Task: estimate the r2SCAN meta-GGA result for Ti-site vanadium in rutile titanium dioxide (P42/mnm) (M_tot = 1 μ_B at q = 0, M_tot = 2 μ_B at q = -1) (remark: depends on the cell's size; this method missed its lab check).
Answer: (0/−) acceptor level above the valence band 1.74 eV and (0/−) acceptor level below the conduction band 0.48 eV

Q: What does r2SCAN+rVV10 with HSE06 band edges give for Mg-site Pb in MgZnSe2 (P-4m2) (ordered phase of the alloy) (remark: spin-orbit coupling matters here, and is left out; the host's gap may be too narrow)?
A: The (2+/+) double donor level above the valence band is 0.60 eV, the (2+/+) double donor level below the conduction band is 2.34 eV, the (+/0) donor level above the valence band is 1.21 eV and the (+/0) donor level below the conduction band is 1.73 eV.

Task: estimate the dielectric-dependent range-separated hybrid r2SCAN result for Ti substituting for S in free-standing monolayer 1T-HfS2 (remark: such values missed their lab check).
Answer: (2+/+) double donor level above the valence band 1.56 eV, (2+/+) double donor level below the conduction band 1.49 eV, absolute (+2/+1) transition level (vacuum level = 0) -5.93 eV, (−/2−) double acceptor level above the valence band 3.14 eV, (−/2−) double acceptor level below the conduction band -0.08 eV and absolute (-1/-2) transition level (vacuum level = 0) -4.36 eV

Q: What does G0W0 from r2SCAN + r2SCAN relaxation energies give for P at an interstitial site in MgZnO2 (Pmc21) (ordered phase of the alloy) (remark: a lower state may be missing; a charge may not be stable; the host's gap may be too narrow; not converged with the cell's size; not checked against measurements)?
A: The (0/−) acceptor level above the valence band is 4.39 eV.